DFT results

formula & case & method & remark & defect level (+3/+2) above EV of silicon [eV] & defect level (+3/+1) above EV of silicon [eV] & defect level (+2/+1) above EV of silicon [eV] \\
\hline
O vacancy with added H near the SiO₂/Si(001) interface & d_int = 0.5 Å (in a-SiO₂, from interface #1) & HSE06 & one site in one model; one charge is only metastable; the passivant doesn't stay bonded at the defect; its rebonding leaves an atom further out short of a bond; this method missed its lab check & -0.03 & -1.47 & -2.90 \\